Simulation summary

r2SCAN meta-GGA gives EuAgTiO4 (Pbcm) an Ag-site V_zz of -2.52 ×10²¹ V/m², an electric field gradient asymmetry η at the silver nucleus of 0.23, a Ti-site V_zz of 2.41 ×10²¹ V/m², an electric field gradient asymmetry η at the titanium nucleus of 0.34, a magnitude of the Ti quadrupole coupling constant of 14.4 MHz and a highest Ti NQR frequency of 3.04 MHz. r²SCAN+rVV10 predicts that Tl4LaY3Te8 (R-3m) has a La-site V_zz of 0.82 ×10²¹ V/m², an electric field gradient asymmetry η at the lanthanum nucleus of 0.00, a magnitude of the La quadrupole coupling constant of 4.09 MHz, a highest La NQR frequency of 0.877 MHz, an Y-site V_zz of -0.65 ×10²¹ V/m² and an electric field gradient asymmetry η at the yttrium nucleus of 0.17.